PBE predicts that FeNiSiV (I-4m2, No. 119) (at p = 12 GPa) has a density of electronic states g(E) within roughly 0.4 eV on either side of the Fermi level of 0.996 states/eV per atom and a maximum spin magnetic moment on a single atom of 0.973 Bohr magnetons. PBE predicts that Bi$_{2}$MgSn (R3m, No. 160) has a density of electronic states g(E) within roughly 0.2 eV on either side of the Fermi level of 0.203 states/eV per atom and an average band velocity magnitude at E$_{F}$ of 3.993 10⁵ m/s. MACE-MPA-0 (machine-learned potential) predicts that Pb2HfRuO6 (Fm-3m) (+2.25% uniaxial strain along [110], other dimensions held) has an E$_{strained}$ − E$_{unstrained}$ of 4.888 meV atom⁻¹ and a σ$_{uniaxial}$ (tensile > 0) of 4.907 GPa. r2SCAN predicts that N$_{4}$NbSc$_{3}$ (Pm-3m, No. 221) (lattice parameters set to HfSc$_{3}$N$_{4}$ values) has a density of electronic states g(E) within roughly 0.2 eV on either side of the Fermi level of 0.204 states/eV per atom. PBEsol+D3 predicts that AlAuSe$_{2}$ (P6$_{3}$/mmc, No. 194) has an elastic stiffness c44 of -2.48 GPa. PBEsol predicts that zinc silicate (I-42d, No. 122) (+3.6% strain applied along the [001] axis) has an average transverse strain of -1.524 %. r2SCAN gives Cu$_{2}$LaSb$_{4}$Y (P4mm, No. 99) (+2.4% strain applied along the [100] axis) a calculated E$_{gap}$ of 0.00 eV. rev-vdW-DF2 gives Ga$_{2}$I$_{2}$OTe (Pmm2, No. 25) a calculated E$_{gap}$ of 0.00 eV.